First-principles data

| crystal | symmetry | method | remark | speed of sound (shear waves, polycrystal) [km s⁻¹] | ΘD (elastic) [K] |
|---|---|---|---|---|---|
| Au₃NaK₂C₆ | C2/m | PET-OMat-S (machine-learned potential) | - | 1.855 | 217.3 |
| Fe₆SiGe₂ | P6̄2m | DFT (r2SCAN) | - | 2.938 | 426.6 |
| TaTi₂Si₆ | C222 | DFT (PBEsol) | - | 4.905 | 667.4 |
| Co₈W | I4/mmm | DFT (PBEsol) | - | 3.349 | 503.6 |
| Al₄OsNiB₄ | P4/m | PET-OMat-S (machine-learned potential) | - | 4.271 | 651.7 |
| ScRuCo2C | P4/mmm | DFT (PBEsol) | - | 3.979 | 584.0 |
| Ag₁₆SiGe | C2/m | PET-OMat-S (machine-learned potential) | - | 1.357 | 175.8 |
| Fe₄Si₅Ge₃ | C2 | PET-OMat-S (machine-learned potential) | - | 3.420 | 454.1 |
| SnGeTeS3 | P1 | PET-MAD-S 1.6+D3(BJ) (machine-learned potential) | - | 1.765 | 192.5 |
| VTiN₂ | P4/mmm | DFT (PBEsol) | - | 5.586 | 892.3 |
| Mg₂CaSrLi₂Si₂N₆ | C2 | PET-MAD-S 1.6 (machine-learned potential) | - | 4.753 | 684.1 |
| LaYScAlO6 | R3 | DFT (PBEsol) | - | 3.638 | 524.6 |
| ZnCdMgSe₂S | C2 | PET-OMat-S (machine-learned potential) | - | 2.133 | 242.1 |
| PtCu₃RuTa | R3m | DFT (r2SCAN) | - | 2.267 | 319.6 |
| Co2Ni3Pd3 | P2/m | EAM (force field) | - | 2.304 | 330.8 |
| Sn₂SrBa₃O₈ | Cm | rigid-ion Morse (force field) | doubtful | 2.792 | 367.6 |